According to DLPNO-CCSD(T)/CBS//B3LYP-D4 plus ωB97M-V/SMD solvation, the breaking of the Ge-Si bond in a cluster model of SiGe, GeHF2-SiH3, on reaction with F⁻ in the aqueous phase (3 extra explicit H2O, [etchant] = 1 M, associative alternative to the lowest pathway found) (remark: this method missed its lab check; rough, as a constrained structure stands in for a saddle; ωB97M-V's barriers for Ge and SiGe are far above those from measured etch rates) has a Gibbs free energy barrier at 25 °C (largest rise from the reactants or any preceding minimum) of 174.4 kJ/mol.

According to PBE0-D3(BJ)/SMD//B3LYP-D4, aqueous Si-Ge oxidation by CH3CO3H (SiGe cluster model: SiH(GeH3)F-GeH3) (microsolvated by 3 additional H2O, c(etchant) = 1 mol/L, oxidation in multiple steps) (remark: this method missed its lab check; ωB97M-V's barriers for Ge and SiGe are far above those from measured etch rates) has a Gibbs free energy barrier at 25 °C (largest rise from the reactants or any preceding minimum) of 63.4 kJ/mol and a log₁₀(k_TST/s⁻¹) per bond (25 °C, [etchant] = 1 M) of 1.7.

According to r²SCAN-D4/SMD//B3LYP-D4, the aqueous cleavage of the Si-O bond of Si(OH)3-OCH3 (a cluster model of deposited SiO2) by HF with H3O⁺ (3 extra explicit H2O, [preassociated etchant] = 1 M, associative mechanism) (remark: this method missed its lab check) has a Gibbs free energy barrier at 25 °C (largest rise from the reactants or any preceding minimum) of 50.8 kJ/mol and a log10 k (Eyring, per bond, k in s⁻¹, 25 °C, 1 M preassociated etchant) of 3.9.

At the ωB97M-V/C-PCM//B3LYP-D4 level, the aqueous cleavage of the Si-O bond of SiF3-OSO2OH (a cluster model of SiO2 in sulfuric acid) by water (helped by H3PO4) (with 3 extra explicit water molecules and 1 M etchant, via an associative route) (remark: this method missed its lab check; a lower path may exist) shows a Gibbs free energy of activation ΔG‡ at 25 °C for the greatest climb from the reactants or any previously reached minimum (whether or not on the path) of 31.5 kJ/mol and a log₁₀(k_TST/s⁻¹) per bond (25 °C, [etchant] = 1 M) of 7.3.

At the LC-ωPBE-D3(BJ)/SMD//B3LYP-D4 level, the aqueous cleavage of the Ge-F bond of [GeF4-F]⁻ by water (helped by HF) (3 further explicit waters, etchant at 1 mol/L, associative path) (remark: this method missed its lab check) shows a Gibbs free energy barrier at 25 °C (largest rise from the reactants or any preceding minimum) of 62.5 kJ/mol and a log₁₀(k_TST/s⁻¹) per bond (25 °C, [etchant] = 1 M) of 1.8.

According to ωB97M-V/SMD//B3LYP-D4, H3PO4-mediated Si–O bond hydrolysis in Si(OSiH3)3–OSiH3 (SiO2 cluster model) in water (3 extra explicit H2O, [etchant] = 1 M, associative alternative to the lowest pathway found) (remark: this method missed its lab check) has a Gibbs free energy barrier at 25 °C (largest rise from the reactants or any preceding minimum) of 99.4 kJ/mol.

At the r²SCAN-D4/SMD//B3LYP-D4 level, the aqueous cleavage of the Si-F bond of Si(OH)3-F by HO2⁻ (keeping its O-O bond) (3 further explicit waters, etchant at 1 mol/L, associative path) (remark: this method missed its lab check) shows a Gibbs free energy barrier at 25 °C (largest rise from the reactants or any preceding minimum) of 33.2 kJ/mol and a log₁₀(k_TST/s⁻¹) per bond (25 °C, [etchant] = 1 M) of 7.0.

According to r²SCAN-D4/SMD//B3LYP-D4, the aqueous cleavage of the Si-Si bond of SiH(SiH3)2-SiH3 (a cluster model of silicon) by HO2⁻ (keeping its O-O bond) (3 further explicit waters, etchant at 1 mol/L, an alternative to the lowest path found, associative path) (remark: this method missed its lab check) has a Gibbs free energy barrier at 25 °C (largest rise from the reactants or any preceding minimum) of 77.9 kJ/mol.

At the r²SCAN-D4/SMD//B3LYP-D4 level, the aqueous oxidation of the Si-Si bond of SiH3-SiH3 (a cluster model of silicon) by H2O2 with HF (concerted oxidation pathway, 3 extra explicit waters, 1 mol L⁻¹ pre-associated etchant) (remark: this method missed its lab check) shows a Gibbs free energy barrier at 25 °C (largest rise from the reactants or any preceding minimum) of 85.9 kJ/mol and a log10 k (Eyring, per bond, k in s⁻¹, 25 °C, 1 M preassociated etchant) of -2.3.

According to DLPNO-CCSD(T)/CBS//B3LYP-D4 plus ωB97M-V/SMD solvation, Si–Cl cleavage of SiCl2(OH)-Cl by F⁻ (in water) (with 3 extra explicit water molecules and 1 M etchant, via an associative route) (remark: this method missed its lab check) has a Gibbs free energy barrier at 25 °C (largest rise from the reactants or any preceding minimum) of 39.8 kJ/mol and a log₁₀(k_TST/s⁻¹) per bond (25 °C, [etchant] = 1 M) of 5.8.

According to ωB97M-V/SMD//B3LYP-D4, the aqueous cleavage of the Si-N bond of Si(NH2)-NH at a corner of the cage Si4(NH)6, whose other corners bear H (a cluster model of silicon nitride) by HF (3 further explicit waters, etchant at 1 mol/L, an alternative to the lowest path found, associative path) (remark: this method missed its lab check; ωB97M-V's Si-N barriers are far below those from measured etch rates) has a Gibbs free energy barrier at 25 °C (largest rise from the reactants or any preceding minimum) of 12.5 kJ/mol.

According to ωB97M-V/SMD//B3LYP-D4, the aqueous cleavage of the Si-Si bond of SiH(SiH3)2-SiH3 (a cluster model of silicon) by acid hydrolysis with H3O⁺ (3 further explicit waters, etchant at 1 mol/L, direct path with no adduct) (remark: this method missed its lab check; probably too high, as the hydronium must stay beside the bond) has a Gibbs free energy barrier at 25 °C (largest rise from the reactants or any preceding minimum) of 190.3 kJ/mol, a log₁₀(k_TST/s⁻¹) per bond (25 °C, [etchant] = 1 M) of -20.6 and a log10 of the bimolecular Eyring rate constant per bond (L mol⁻¹ s⁻¹, 25 °C, dilute limit) of -20.6.

According to LC-ωPBE-D3(BJ)/SMD//B3LYP-D4, the aqueous cleavage of the Si-N bond of Si(NHSiH3)(NH2)2-NHSiH3 (a cluster model of silicon nitride) by HF with H3O⁺ (3 further explicit waters, etchant at 1 mol/L, its parts already together, an alternative to the lowest path found, associative path) (remark: this method missed its lab check; ωB97M-V's Si-N barriers are far below those from measured etch rates) has a Gibbs free energy barrier at 25 °C (largest rise from the reactants or any preceding minimum) of 47.4 kJ/mol.

At the r²SCAN-D4/SMD//B3LYP-D4 level, the H3PO4-assisted hydrolysis of the Si–Si bond in the silicon cluster model Si(SiH3)(OH)2-SiH3 in aqueous solution (3 extra explicit H2O, [etchant] = 1 M, associative alternative to the lowest pathway found) (remark: this method missed its lab check) shows a Gibbs free energy barrier at 25 °C (largest rise from the reactants or any preceding minimum) of 88.2 kJ/mol.

According to PBE0-D3(BJ)/SMD//B3LYP-D4, the aqueous cleavage of the Si-O bond of Si(OH)2F-OSi(OH)3 (a cluster model of SiO2) by H2F3⁻ (3 further explicit waters, etchant at 1 mol/L, associative path) (remark: this method missed its lab check) has a Gibbs free energy barrier at 25 °C (largest rise from the reactants or any preceding minimum) of 34.1 kJ/mol and a log₁₀(k_TST/s⁻¹) per bond (25 °C, [etchant] = 1 M) of 6.8.

According to r²SCAN-D4/SMD//B3LYP-D4, the aqueous cleavage of the Si-N bond of Si(OH)3-NHSiH3 (a cluster model of silicon nitride) by water (helped by H2PO4⁻) (3 further explicit waters, etchant at 1 mol/L, associative path) (remark: this method missed its lab check; ωB97M-V's Si-N barriers are far below those from measured etch rates) has a Gibbs free energy barrier at 25 °C (largest rise from the reactants or any preceding minimum) of 47.5 kJ/mol and a log₁₀(k_TST/s⁻¹) per bond (25 °C, [etchant] = 1 M) of 4.5.

At the LC-ωPBE-D3(BJ)/SMD//B3LYP-D4 level, Si–Si bond scission by NH2O⁻ in water for the silicon model cluster Si(SiH3)2(OH)–SiH3 (with 3 extra explicit water molecules and 1 M etchant, via an associative route) (remark: this method missed its lab check) shows a Gibbs free energy barrier at 25 °C (largest rise from the reactants or any preceding minimum) of 56.2 kJ/mol and a log₁₀(k_TST/s⁻¹) per bond (25 °C, [etchant] = 1 M) of 2.9.

According to LC-ωPBE-D3(BJ)/SMD//B3LYP-D4, the splitting of the Si–Si bond of the SiGe model cluster Si(GeH3)2(OH)-SiH3 on reaction with the F⁻ anion under aqueous conditions (with 3 extra explicit water molecules and 1 M etchant, via an associative route) (remark: this method missed its lab check) has a Gibbs free energy barrier at 25 °C (largest rise from the reactants or any preceding minimum) of 92.1 kJ/mol and a log₁₀(k_TST/s⁻¹) per bond (25 °C, [etchant] = 1 M) of -3.3.

At the PBE0-D3(BJ)/SMD//B3LYP-D4 level, the aqueous cleavage of the In-O bond of [In(OH)3-OSi(OH)3]⁻ (a cluster model of a silicate of In) by water (microsolvated by 3 additional waters, hydrolysis in pure water) (remark: this method missed its lab check; the metal has fewer neighbors than in many solids, so may react far more easily than its film; the metal may hold too few waters; ωB97M-V's barriers on metals are below measured ones; forms with a further bridge, which can be much lower, were left out) shows a Gibbs free energy barrier at 25 °C (largest rise from the reactants or any preceding minimum) of 18.4 kJ/mol and a log₁₀(k_TST/s⁻¹) per bond (pure H₂O, 25 °C) of 9.6.

According to LC-ωPBE-D3(BJ)/SMD//B3LYP-D4, rupture of the silicon–carbon bond of the low-k organosilicate model compound Si(CH3)3-CH3 by the HF2⁻ anion in an aqueous medium (3 added explicit waters, c(etchant) = 1 mol/L, direct no-adduct path instead of the lowest path located) (remark: this method missed its lab check) has a Gibbs free energy barrier at 25 °C (largest rise from the reactants or any preceding minimum) of 209.9 kJ/mol.

According to PBE0-D3(BJ)/SMD//B3LYP-D4, the aqueous oxidation of the Si-Si bond of Si(SiH3)F2-SiH3 (a cluster model of silicon) by H2SO5 (3 further explicit waters, etchant at 1 mol/L, its parts already together, multistep oxidation) (remark: this method missed its lab check) has a Gibbs free energy barrier at 25 °C (largest rise from the reactants or any preceding minimum) of 67.7 kJ/mol and a log10 k (Eyring, per bond, k in s⁻¹, 25 °C, 1 M preassociated etchant) of 0.9.

According to r²SCAN-D4/SMD//B3LYP-D4, H3PO4-mediated Ge–Si bond hydrolysis in Ge(SiH3)(OH)2–SiH3 (SiGe cluster model) in water (extra explicit H2O: 3, etchant: 1 mol/L, pathway: direct, no adduct) (remark: this method missed its lab check; a lower path may exist; ωB97M-V's barriers for Ge and SiGe are far above those from measured etch rates) has a Gibbs free energy barrier at 25 °C (largest rise from the reactants or any preceding minimum) of 165.9 kJ/mol and a log₁₀(k_TST/s⁻¹) per bond (25 °C, [etchant] = 1 M) of -16.3.

According to r²SCAN-D4/SMD//B3LYP-D4, the wet-etch step in which aqueous Cl⁻ breaks the Ti-N bond of Ti(OH)3-NHTi(OH)3 (a surface cluster model of surface-oxidized titanium nitride) (3 additional explicit water molecules, 1 M etchant, pathway in which the metal first binds the incoming group) (remark: this method missed its lab check; a lower path may exist; the metal has fewer neighbors than in many solids, so may react far more easily than its film; the metal may hold too few waters; ωB97M-V's barriers on metals are below measured ones; forms with a further bridge, which can be much lower, were left out) has a Gibbs free energy barrier at 25 °C (largest rise from the reactants or any preceding minimum) of 94.2 kJ/mol and a log₁₀(k_TST/s⁻¹) per bond (25 °C, [etchant] = 1 M) of -3.7.

At the DLPNO-CCSD(T)/CBS//B3LYP-D4 plus ωB97M-V/SMD solvation level, H2O2 oxidation of the Si–H bond of the Si model cluster SiH(SiH3)2–H in water (microsolvated by 3 additional H2O, c(etchant) = 1 mol/L, oxidation in multiple steps) (remark: this method missed its lab check) shows a Gibbs free energy barrier at 25 °C (largest rise from the reactants or any preceding minimum) of 148.7 kJ/mol and a log₁₀(k_TST/s⁻¹) per bond (25 °C, [etchant] = 1 M) of -13.3.